Calculated properties

Calculations on CuIn5Se8 (P-42m, #111) ((001)-plane biaxial strain: -2%) with PBEsol yield an energy relative to the unstrained structure of 3.813 meV/atom and an average in-plane stress (tensile positive) of -1.047 GPa.
With Stillinger-Weber (force field), we obtain for CdS (P3m1) (+3% biaxial strain in the (0001) plane, other dimensions held) an energy relative to the unstrained structure of 20.37 meV/atom and an average in-plane stress (tensile positive) of 4.152 GPa.